Calculated properties

Within DFT (PBEsol), AlB3N4 [Amm2] is found to have a volume of 7 Å³/atom.